Calculated properties

r2SCAN+rVV10 gives Ag4MnSO3 (space group P-3m1) (remark: the magnetic order is undecided) a magnetic moment of 0.00 μB per atom. r2SCAN gives Ni4Pd5 (space group I4/mmm) a magnetic moment of 0.56 μB per atom.